[r2SCAN ΔSCF on r2SCAN+rVV10 geometries] hydroxylated (001) face of monoclinic-phase HfO2 bearing 7.6 bridging OH groups per square nanometer, O atom (bonded to C, and to 2 Hf of the surface; accepting an H bond from O) of intact adsorbed CO2, surface coverage 0.95 nm⁻² (remark: not checked against measurements; a bond of the surface opens): E_B(O 1s) − E_B(O 1s, O bonded to C in CO2 gas) = -4.64 eV, initial-state contribution to the O 1s core-level shift relative to O bonded to C in gas-phase CO2 = -1.60 eV, core-hole screening part of the O 1s CLS relative to O bonded to C in an isolated CO2 molecule = -3.04 eV